Formula  Space group  System  Functional  IP [eV]
silicon(IV) sulfide (SiS$_2$)  P2$_1$/c, #14  2D sheet, 3 monolayers  HSE06  7.18